Simulation summary

crystal; symmetry; system; functional; result; observed
La₄SiO₂; R3̄m, #166; (0001)-oriented surface; r²SCAN+rVV10; E_surf 0.9 J m-2; -
Cd₅TeS₄; I4̄m2, #119; -; HSE; calculated VBM–CBM gap 1.4 eV; CdS0.8Te0.2 (alloy): optical gap 2.0 eV (film, direct allowed transition, Tauc plot)